DFT results

[PET-MAD-S 1.6 (machine-learned potential)] Mg₆ZnO₇ [R-3m], -2.25% isotropic strain within the (10-10) plane: volume = 9.0 Å³ per atom
[DFT (PBEsol)] ZnCdTe₂ [P-4m2], at p = 4.5 GPa: volume = 29.2 Å³ per atom